| Crystal | Symmetry | Method | Maximum plasma frequency [eV] | ω_p,max/ω_p,mid |
|---|---|---|---|---|
| AgTa4S8 | Pm | r2SCAN+rVV10 | 3.19 | 1.6 |